Compound & System & Theory & Remark & Reaction energy (each species adsorbed separately) [eV] \\
\hline
reaction Ru(tmm)* → Ru* + tmm* on Ru(10-15) & tmm: trimethylenemethane & r2SCAN+rVV10//rev-vdW-DF2 & this method puts whole depositions too far uphill & -0.04 \\
dissociation of adsorbed CHCCH into adsorbed CHC and CH on Si-terminated hexagonal MoSi₂(101̄1) & - & optB88-vdW//rev-vdW-DF2 & not checked against measurements & 0.25 \\